Simulation summary

| crystal | space group | case | theory | average lattice thermal conductivity at room temperature for a grain size of 50 nm (BTE, machine-learning potential) [W/(m·K)] |
|---|---|---|---|---|
| MgGa₂O₄ | No. 91 | temperature: 300, grain: 50 | Boltzmann equation in PET-MAD, on a structure that the potential relaxed and DFT didn't | 7.31 |